crystal & symmetry & theory & calculated band gap [eV] \\
\hline
Ba2GaNbO6 & Fm-3m & HSE06 & 4.92 \\
BiCu6Mg4SbO12 & P-31m & HSE06 & 1.20 \\